DFT results

With DFT (r2SCAN), we obtain for monoclinic barium magnesium titanium nitride BaMg₃TiN₄ in No. 8 a shear elastic modulus of 70 GPa and a Young's modulus of elasticity of 174 GPa.

With r2SCAN+rVV10, we obtain for Zn2InPN4 in Pmn21 a shear elastic modulus of 88 GPa and a Young's modulus of elasticity of 228 GPa.